Q: What does r2SCAN give for PaSiSe (I4/mmm)?
A: The weighted surface energy γ̄ (Wulff shape) is 0.72 J m⁻², the Wulff area fraction of the main facet family is 57 %, the equilibrium crystal shape (ECS) flatness is 2.78, the elongation ratio of the Wulff shape is 1, the particle sphericity from the Wulff construction is 0.77 and the formation energy of a 5 nm nanoparticle is -0.958 eV atom⁻¹.